Computed values

* MnO₂₄P₆Ti₃V₂ (space group No. 146): r²SCAN+U density 3.26 g/cm³, energy above competing phases 28 meV/atom
* Na₂O₄U (space group No. 56): r2SCAN meta-GGA density 5.55 g/cm³, energy above competing phases 37 meV/atom, cohesive energy 5.49 eV/atom [experiment: Na2O4U (orthorhombic, Fmmm): density 5.51 g/cm³]
* Sc3Co8Sn (space group R3m): r2SCAN meta-GGA density 7.27 g/cm³, energy above competing phases 24 meV/atom, cohesive energy 4.66 eV/atom, states at Fermi level 0.84 per eV per atom
* AuO₂Sr (space group No. 12): r2SCAN meta-GGA density 8.31 g/cm³, energy above competing phases 49 meV/atom, cohesive energy 4.41 eV/atom
* F₆Mg₂Pb (space group No. 123): r2SCAN meta-GGA density 4.94 g/cm³, energy above competing phases 41 meV/atom, cohesive energy 4.65 eV/atom
* AsSb₃Te₃ (space group No. 166): r2SCAN meta-GGA density 6.15 g/cm³, energy above competing phases 26 meV/atom, cohesive energy 2.54 eV/atom, states at Fermi level 0.05 per eV per atom
* Ga₂SeSi (space group No. 33): r²SCAN+rVV10 density 4.47 g/cm³, energy above competing phases 54 meV/atom, cohesive energy 3.68 eV/atom
* Co₃Mn (space group No. 59): r2SCAN meta-GGA density 8.27 g/cm³, energy above competing phases 181 meV/atom, cohesive energy 4.28 eV/atom, states at Fermi level 0.86 per eV per atom
* B₄Mn₂W (space group No. 71): r2SCAN meta-GGA density 9.36 g/cm³, cohesive energy 5.97 eV/atom, states at Fermi level 0.30 per eV per atom
* TiSe (space group Pnma): r2SCAN meta-GGA density 5.98 g/cm³, energy above competing phases 13 meV/atom, cohesive energy 4.87 eV/atom, states at Fermi level 0.24 per eV per atom
* Al₄As₄SeZn (space group No. 160): r2SCAN meta-GGA density 4.01 g/cm³, energy above competing phases 4 meV/atom, cohesive energy 3.65 eV/atom
* BiO₂Sc₂ (space group No. 139): r2SCAN meta-GGA density 6.42 g/cm³, energy above competing phases 22 meV/atom, cohesive energy 5.98 eV/atom, states at Fermi level 0.11 per eV per atom